Calculated properties

| crystal | case | method | remark | result |
|---|---|---|---|---|
| Si₃N₄(0001) (β phase, OH: 6.0 nm⁻², NH: 6.0 nm⁻²) | Si atom (bonded to 3 Cl and Si, and to O of the surface) of intact adsorbed Si2Cl6, surface coverage 0.67 nm⁻² | PBEsol ΔSCF on r2SCAN+rVV10 geometries | not checked against measurements; the surface is metastable, as it has a lower form; partly dissociated, with a bond stretched by over 18%; a bond of the surface opens | Si 2p3/2 binding energy shift relative to Si bonded to 3 Cl and Si in gas-phase Si₂Cl₆ -1.01 eV |
| zinc-blende ZnS(110), with one H2S for each top Zn, a third of them split into SH and H | Si atom (in C5H16NSi, which has no bond to the surface; bonded to 3 C and N) of reacted SiMe3(NMe2) (turned into C5H16NSi (with H from the slab, with no bond to the surface)), coverage 0.82 per nm² | r2SCAN ΔSCF on r2SCAN+rVV10 geometries | not checked against measurements; the surface is metastable, as it has a lower form; other products may be lower | Si 2p3/2 core-level shift relative to Si bonded to N and 3 C in gas-phase SiMe3(NMe2) 1.30 eV; initial-state term of the Si 2p3/2 core-level binding-energy shift relative to Si with one N and 3 C neighbours in gaseous dimethylaminotrimethylsilane 2.27 eV; final-state component of the Si 2p3/2 core-level shift (CLS) vs. Si bonded to N and 3 C in gas-phase Me3SiNMe2 -0.97 eV |
| distorted cubic TaN(100) without adsorbates | Si atom (bonded to H and 3 C) of intact adsorbed SiHMe3, surface coverage 0.65 nm⁻² | PBEsol ΔSCF on r2SCAN+rVV10 geometries | not checked against measurements; the thin slab distorts; the surface is metastable, as it has a lower form; the slab is probably too thin, so it may be 0.4 eV off; at best metastable, as a reacted form is lower; the hole is probably overscreened in this small cell | core-level Si 2p3/2 binding-energy shift (relative to Si bonded to H and 3 C in gaseous SiHMe3, after adding the adsorbate-free surface's work function) -0.89 eV |
| (2×2)-O/Ru(0001) (0.25 ML, hcp hollow) | Si atom (bonded to C and 3 Cl) of intact adsorbed SiMeCl3, surface coverage 0.99 nm⁻² | r2SCAN ΔSCF on r2SCAN+rVV10 geometries | not checked against measurements; at best metastable, as a reacted form is lower | core-level Si 2p3/2 binding-energy shift (relative to Si bonded to C and 3 Cl in gaseous SiMeCl3, after adding the adsorbate-free surface's work function) -1.12 eV; initial-state part of the Si 2p3/2 shift (relative to Si bonded to C and 3 Cl in gaseous SiMeCl3, after adding the adsorbate-free surface's work function) 0.87 eV; final-state (screening) part of the Si 2p3/2 shift (relative to Si bonded to C and 3 Cl in gaseous SiMeCl3, after adding the adsorbate-free surface's work function) -1.99 eV |
| AlN(101̄0) (clean surface) | Si atom (in SiH3; bonded to 3 H, and to N of the surface) of the adsorbed product of the step SiH3(NiPr2) → SiH3* + NiPr2*, surface coverage 1.08 nm⁻² | r2SCAN ΔSCF on r2SCAN+rVV10 geometries | not checked against measurements; the product may have lower forms | Si 2p3/2 CLS (reference: Si bonded to 3 H and N in SiH₃(NiPr₂) gas) -0.12 eV; initial-state effect on the Si 2p3/2 BE shift relative to the Si atom bonded to 3 H and N in SiH₃(NiPr₂) vapor 1.47 eV; Si 2p3/2 CLS final-state contribution (ref. Si bonded to 3 H and N, gaseous SiH₃(NiPr₂)) -1.59 eV |
| bare Ge(100), with buckled dimers (p(2×2)) | Si atom (in Cl3Si; bonded to 3 Cl, and to Ge of the surface; one of 2 alike) of the adsorbed product of the step Si2Cl6 → SiCl3* + SiCl3* (SiCl3 = trichlorosilyl), coverage 0.78 per nm² | HSE06 ΔSCF on r2SCAN+rVV10 geometries | not checked against measurements; the product may have lower forms | Si 2p3/2 binding energy shift relative to Si bonded to 3 Cl and Si in gas-phase Si₂Cl₆ -2.29 eV |
| TiN(100) (clean surface) | Si atom (bonded to 2 Cl, and to N and Ti of the surface) of intact adsorbed SiCl2, surface coverage 0.86 nm⁻² | r2SCAN ΔSCF on r2SCAN+rVV10 geometries | not checked against measurements | Si 2p3/2 BE shift from Si with 2 bonded Cl neighbors in SiCl₂ vapor (WF of the adsorbate-free surface added) -5.34 eV; initial-state Si 2p3/2 binding energy shift (vs. Si bound to 2 Cl in gaseous SiCl₂, work function of the adsorbate-free surface added) -1.80 eV; final-state (FS) term of the Si 2p3/2 CLS (ref. Si bound to 2 Cl in SiCl₂ gas, adsorbate-free surface WF added) -3.54 eV |
| adsorbate-free β-Ga₂O₃(010) | Si atom (bonded to 3 C and N) of intact adsorbed SiMe3(NMe2), surface coverage 0.73 nm⁻² | HSE06 ΔSCF on r2SCAN+rVV10 geometries | not checked against measurements; the surface is metastable, as it has a lower form | Si 2p3/2 core-level shift relative to Si bonded to N and 3 C in gas-phase SiMe3(NMe2) 1.08 eV |